DFT results

* Li5AgTa2Te8 (P-42m): r²SCAN volume 36 Å³ per atom
* BeGaNS (R3m): DD-r2SCANH with spin-orbit coupling theoretical band gap 1.4 eV
* Cu6HfTaTe7I (R3m): r²SCAN net magnetic moment 0.0 μB per atom
* FeZn7 (Fm-3m): r²SCAN net magnetic moment 0.3 μB per atom
* Cd2Ge3TeS5(010) slab (Cc): r²SCAN surface energy 0.2 J/m²
* FeRu2Al4Si (P4/mmm): r²SCAN bulk modulus 183 GPa
* Sr4Al7Ge16 (P-43n): r²SCAN bulk modulus 64 GPa
* HfTiB4 (P6/mmm), spin-orbit: if heavy: Ziman's formula (on r2SCAN's electron-phonon coupling, with PBEsol's spin-orbit correction) rise of the phonon-limited resistivity with temperature at 300 K in r2SCAN, with any correction for spin-orbit coupling 0.527 % per K
* LiLuAl4C4 (P-3m1): r²SCAN net magnetic moment 0.0 μB per atom
* NiAlSi (F-43m), spin-orbit: if heavy: r²SCAN logarithmic mean energy of the phonons that couple 27.3 meV, London penetration depth without defects in r2SCAN, with any correction for spin-orbit coupling 31 nm, coherence length without defects in r2SCAN, with any correction for spin-orbit coupling 4089 nm, product of λ and the phonons' mean square energy in r2SCAN, with any correction for spin-orbit coupling 385 meV²
* Sc2Ge2O7 (Fd-3m): r²SCAN formation energy -2.8 eV per atom
* Sr5Ga6O14 (P2_1/c): r²SCAN theoretical band gap 3.7 eV
* Li2CdZnGa6As8 (Pmm2): r2SCAN+rVV10 formation energy -0.5 eV per atom
* ordered Ga0.75Al0.25N (P6_3mc), temperature: 500: Boltzmann equation in r2SCAN mean lattice thermal conductivity at 500 K by the Boltzmann equation in r2SCAN 68.21 W/(m K), lattice thermal conductivity in its worst direction at 500 K by the Boltzmann equation in r2SCAN 66.70 W/(m K), ratio of the best direction's lattice thermal conductivity to the worst's at 500 K by the Boltzmann equation in r2SCAN 1.07, mean width of the phonons, as a share of their frequency, at 500 K by the Boltzmann equation in r2SCAN 0.65 %, share of the lattice thermal conductivity that is tunnelling between modes at 500 K by the Boltzmann equation in r2SCAN 0.68 %
* ScIn(BO3)2 (R-3), (10-17) surface: r²SCAN surface energy 1.2 J/m²
* Zn3GaO3N (P3m1): HSE formation energy -1.3 eV per atom
* Na2LiP7 (P-1): r²SCAN density 1.84 g/cm³, energy above competing phases 24 meV/atom, cohesive energy 3.15 eV/atom
* Be2TaBO6 (Ibam): r²SCAN bulk modulus 184 GPa
* Zn4H2SCl4 (I-4): HSE volume 25 Å³ per atom
* CuV2O6 (P2_1/c): r2SCANh theoretical band gap 2.1 eV
* RbTe2O6 (C2/m): r²SCAN electronic permittivity 4.35, lowest optical vibration at Γ 44 cm⁻¹, highest vibration at Γ, with the longitudinal shift 819 cm⁻¹
* CuBSeS (I2_12_12_1): r²SCAN density 5.00 g/cm³, energy above competing phases 38 meV/atom, cohesive energy 4.19 eV/atom
* ordered NiGa0.5Al0.5 (Fm-3m): r²SCAN density 7.53 g/cm³, energy above competing phases 18 meV/atom, cohesive energy 4.46 eV/atom, states at Fermi level 0.41 per eV per atom
* Ca2Y2Sc2ZrTiO12 (Pc): r²SCAN bulk modulus 176 GPa
* Na2Sn2S3 (I213): r2SCAN+rVV10 bulk modulus 22 GPa
* NaInBi (P4/nmm): r2SCAN+rVV10 density 5.76 g/cm³, energy above competing phases 79 meV/atom, cohesive energy 2.32 eV/atom, states at Fermi level 0.30 per eV per atom
* TlF (P4/nmm): r2SCAN+rVV10 formation energy -1.9 eV per atom [experiment: TlF (Pbcm): formation enthalpy -324.7 kJ/mol (298 K)]
* ScZrSbTe (Pmma): r2SCAN+rVV10 bulk modulus 83 GPa
* Fe2Co (I4/mmm): r²SCAN net magnetic moment 2.5 μB per atom
* W2RhPt3 (C2): r²SCAN formation energy -0.3 eV per atom
* Ca2Cu9Au (Immm): r²SCAN phonon-limited resistivity at 300 K along the best direction in r2SCAN 4.93 μΩ cm, ratio of the highest to the lowest resistivity by direction in r2SCAN 1.76, phonon-limited resistivity at 77 K by Ziman's formula in r2SCAN 1.16 μΩ cm, rise of the phonon-limited resistivity with temperature at 300 K in r2SCAN 0.356 % per K, Drude lifetime of the electrons at 300 K in r2SCAN 19.1 fs, plasma energy in r2SCAN 6.18 eV
* Ir2ZnSn2 (Pmmn): HSE06, intrinsic part, bands filled at 300 K spin Hall conductivity in HSE06 526 ħ/e S/cm, spin Hall conductivity in HSE06 with the spin along its own flow 87 ħ/e S/cm